Simulation summary

Crystal; System; Functional; Remark; Principal component of A(¹⁷⁷Hf) with the smallest absolute value [MHz]; Hafnium-177 hyperfine interaction tensor eigenvalue with the middle absolute value [MHz]; Hafnium-177 hyperfine interaction tensor eigenvalue farthest from zero [MHz]
monoclinic HfO2; N_O–H_i pair, charge -1, spin 1/2, on the O site with 3 Hf at a mean 2.08 Å, about C1 symmetry, nucleus: Hf with 6 O at 2.11 to 2.25 Å, 1 N at 2.15 Å and 1 H at 2.39 Å, with the most spin; HSE06; "hardly checked against measurements for such a metal; this charge is never the stable one; the orbital term is left out, and may be large; the isotropic part lacks core polarization"; -10.5; -25.0; -33.2